crystal, space group, case, theory, result
LaNi₂Ge₂, I4/mmm, -, DFT (PBEsol), V/N 16.9 Å3/atom
As₅SbSe₂Te₇, P3m1, -, r2SCAN+D3(BJ), calculated smallest valence-to-conduction band gap at the same k-point 0.147 eV
brucite H2MgO2, P-3m1, -, rVV10, calculated band gap Eg 4.20 eV
rorisite (CaFCl), P4/nmm, at 10 GPa, GW (G0W0 from PBE), calculated smallest valence-to-conduction band gap at the same k-point 8.601 eV